First-principles data

r²SCAN predicts that TiWTaN₃ [#189] (remark: doubtful: it includes the strain energy of another functional's geometry) has a relative energy vs. P6̄ ordering of 2.499 meV per atom.